First-principles data

DD-PBE0 on HSE06 geometries predicts that a zinc vacancy defect neighboring a silver dopant on a zinc site (VZn–AgZn) in ZnO (charge 0, spin 1/2, about Cs symmetry, nucleus: Zn with 4 O at 1.94 to 2.01 Å, 2.01 Å from the atom with the most spin, mean of 2 alike) (remark: the isotropic part lacks core polarization) has an isotropic hyperfine coupling constant of ⁶⁷Zn of -16.6 MHz and a ⁶⁷Zn anisotropic hyperfine constant b (A∥ = a + 2b) of -1.51 MHz.